Calculated properties

When an Al interstitial defect in ordered Ge₀.₂₅Si₀.₇₅ [P-4m2, tetragonal] (alloy with ordered site occupancies) is calculated with HSE06, the minimum Al–Si interatomic distance in charge state +1 is 2.48 angstrom.
When Al replacing C in 3C-silicon carbide [F-43m, cubic] is calculated with r2SCAN, the minimum Al–Si interatomic distance in charge state +1 is 2.21 angstrom, the displacement of Al from the lattice site in charge state +1 is 0.04 angstrom, the minimum Al–Si interatomic distance in charge state 0 is 2.19 angstrom, the displacement of Al from the lattice site in charge state 0 is 0.05 angstrom, the minimum Al–Si interatomic distance in charge state -1 is 2.18 angstrom and the displacement of Al from the lattice site in charge state -1 is 0.01 angstrom.